Calculations on PtAsS [P213] with DFT-r2SCAN yield a theoretical bandgap of 0.00 eV.

Calculations on InTiTaO6 [Pna21, No. 33] with evGW0 yield a theoretical bandgap of 5.80 eV.

Calculations on BaNb2WSe6 [P-62m, No. 189] (start: r²SCAN) with GW (G₀W₀@r2SCAN) yield a theoretical bandgap of 1.56 eV.

With r2SCAN+rVV10, we obtain for Ag3IBr3Cl [Aem2, No. 39] a theoretical bandgap of 1.51 eV.